Within rev-vdW-DF2, H2 adsorbed on Ru(0001) precovered with 2.9 tmm per nm² (1.02 nm² cell, tmm: trimethylenemethane) (remark: an adsorbed state may be short-lived) is found to have a smallest bond length between H of the adsorbate and Ru of the surface of 1.72 Å and a d(H–H) in the adsorbate of 0.93 Å.